[r2SCAN] Sn₄Au₃PtSr₂ (space group P4̄m2): real part of the dielectric function at 633 nm = -6.3, imaginary permittivity ε″ at 633 nm = 15
[r2SCAN] Cu₄La₃Ge₂ (space group C2/m): real part of the dielectric function at 633 nm = -2.5, imaginary permittivity ε″ at 633 nm = 14
[r2SCAN] Ta4Nb3Sn (space group P4/mmm): real part of the dielectric function at 633 nm = -3.7, imaginary permittivity ε″ at 633 nm = 24
[r2SCAN] Ag₅RhMg₆ (space group Immm): real part of the dielectric function at 633 nm = -11, imaginary permittivity ε″ at 633 nm = 11
[r2SCAN] YCu3Zn2 (space group P6/mmm): real part of the dielectric function at 633 nm = -11, imaginary permittivity ε″ at 633 nm = 6.8
[r2SCAN] Ni₉TaTi₂ (space group P4/mmm): real part of the dielectric function at 633 nm = 8.8, imaginary permittivity ε″ at 633 nm = 60
[r2SCAN] In₄Cu₂Ca₃ (space group C2/m): real part of the dielectric function at 633 nm = -12, imaginary permittivity ε″ at 633 nm = 21
[r2SCAN] Co₂NbB₂ (space group I4/mmm): real part of the dielectric function at 633 nm = -1.8, imaginary permittivity ε″ at 633 nm = 22
[r2SCAN] BaInGa2 (space group Pnma): real part of the dielectric function at 633 nm = 0.12, imaginary permittivity ε″ at 633 nm = 27
[r2SCAN] Mo₂W₂V (space group R3̄m): real part of the dielectric function at 633 nm = -0.04, imaginary permittivity ε″ at 633 nm = 27
[r2SCAN+rVV10] BiSr (space group C2/m): real part of the dielectric function at 633 nm = 13, imaginary permittivity ε″ at 633 nm = 10
[r2SCAN] Au₆Cu₅Sb (space group P2/m): real part of the dielectric function at 633 nm = -13, imaginary permittivity ε″ at 633 nm = 13
[r2SCAN] Mn2RuN (space group R3m): real part of the dielectric function at 633 nm = -0.83, imaginary permittivity ε″ at 633 nm = 26
[r2SCAN] AuPd₂Ba₅ (space group I4/mcm): real part of the dielectric function at 633 nm = -6.6, imaginary permittivity ε″ at 633 nm = 12
[r2SCAN] CuPtY₂ (space group Pmn2₁): real part of the dielectric function at 633 nm = -5.4, imaginary permittivity ε″ at 633 nm = 12
[r2SCAN] Ca3Ir4Si4 (space group Immm): real part of the dielectric function at 633 nm = 0.10, imaginary permittivity ε″ at 633 nm = 17
[r2SCAN] CaMnGe3 (space group P63/mmc): real part of the dielectric function at 633 nm = 7.3, imaginary permittivity ε″ at 633 nm = 27
[r2SCAN] BiCu₄P₁₀ (space group R3m): real part of the dielectric function at 633 nm = 11, imaginary permittivity ε″ at 633 nm = 11
[r2SCAN] Pt₇Nd₃Sb₄ (space group C2/m): real part of the dielectric function at 633 nm = 5.5, imaginary permittivity ε″ at 633 nm = 20
[r2SCAN] ScAg2 (space group Cmcm): real part of the dielectric function at 633 nm = -3.9, imaginary permittivity ε″ at 633 nm = 10
[r2SCAN] MgZr4Au5 (space group P4/mmm): real part of the dielectric function at 633 nm = -5.3, imaginary permittivity ε″ at 633 nm = 10
[r2SCAN+rVV10] Ag₃BaTe₃ (space group P6₃/m): real part of the dielectric function at 633 nm = 5.2, imaginary permittivity ε″ at 633 nm = 0.36
[r2SCAN] Ti6CO2N3 (space group C2/m): real part of the dielectric function at 633 nm = -12, imaginary permittivity ε″ at 633 nm = 9.4
[r2SCAN] CrTa₂B₆ (space group P6/mmm): real part of the dielectric function at 633 nm = -7.0, imaginary permittivity ε″ at 633 nm = 21